When AuCTaTi2 [P4/mmm] is calculated with r2SCAN, the net moment is 0.2 μB per atom.
When Cl3CsMoO2 [Imma] is calculated with r²SCAN+rVV10, the energy above hull is 72 meV/atom, the cohesive energy is 4.14 eV/atom and the density is 3.24 g/cm³.
We ran r2SCAN on AuPd5Se8 [F-43m] and found that its field gradient Vzz (Au) is 0.00 ×10²¹ V/m².
We ran HSE06 on Cs5F12Fe2Li [R-3m] and found that its calculated band gap is 5.3 eV.
We ran r2SCAN on AgSY2 [Cmcm] and found that its interband ε2 (3 eV) is 5.4 and its interband ε2 (5 eV) is 4.9.
When Rb3Pu2HfS6 [C2/m] is calculated with r²SCAN+rVV10, the calculated band gap with spin-orbit coupling is 0.00 eV.
When LaAcCrN4 [P21/m] is calculated with r²SCAN shifted to the HSE06 gap, the onset of direct absorption at 1 per μm is 2.92 eV, the calculated onset above band gap is 0.14 eV, the onset of direct absorption at 10 per μm is 3.21 eV, the direct absorption at 589 nm is 0.00 per μm and the efficiency of an ideal solar cell 0.5 μm thick by direct absorption is 5.3 %.
When As4Ba8F2O [I4/mmm] is calculated with r²SCAN+rVV10, the electron density of states mass is 0.94 m_e, the effective density of conduction states at 300 K is 2.3e+19 per cm³, the distance to the next conduction band is 0.23 eV, the hole mass is 0.53 m_e, the hole density of states mass is 1.1 m_e and the effective density of valence states at 300 K is 2.8e+19 per cm³.
When O17Pb15Ti [Pmm2] is calculated with r²SCAN with spin–orbit coupling, the valence spin splitting is 0.00 meV, the conduction spin splitting is 15 meV and the conduction spin splitting coefficient α is 0.45 eV Å.
We ran r2SCAN on As2BaFeRu [I-4m2] and found that its volume is 21 Å³ per atom.
We ran r2SCAN on Ag5Cu2 [I4/mmm] and found that its energy of formation is 0.1 eV per atom.
We ran r2SCAN on CuY2Zr [P4/mmm] and found that its field gradient Vzz (Y) is -3.09 ×10²¹ V/m², its field gradient's asymmetry (Y) is 0.00, its field gradient Vzz (Zr) is 2.69 ×10²¹ V/m², its field gradient's asymmetry (Zr) is 0.00, its quadrupole coupling size (Zr) is 11.5 MHz and its highest NQR line (Zr) is 3.44 MHz.